DFT results

According to LAK with a full core hole on r2SCAN geometries, an O atom (neighbours Zn at 1.87 Å (which has 4 O), Zn at 1.94 Å (4 O), In at 2.03 Å (5 O)) in amorphous InGaZnO4 (cooled at 270 K/ps) (defect-free, quenched sample 3, 1 eV broadening, energy scale calibrated to ZnO's measured peak) (remark: not checked against measurements; a learned potential made the glass) has a X-ray absorption cross-section σ at O K-edge peak 1 of 3 of 0.78 Mb, a X-ray absorption cross-section σ at the 2nd of 3 O K-edge peaks of 0.73 Mb and an O K-edge NEXAFS cross section at the 3rd of 3 maxima of 0.70 Mb.